Simulation summary

Task: estimate the r2SCAN meta-GGA result for the V_Ni (q = 0) defect (site 2 of 5) in TaNi₁₄Ga [P4/mmm] (32-atom simulation cell).
Answer: average DOS within approximately ±0.4 eV of the Fermi level 0.902 states/eV per atom, near-EF spin polarization -63.70 %, net spin magnetic moment per cell 12.98 μB and maximum local spin moment 0.979 μB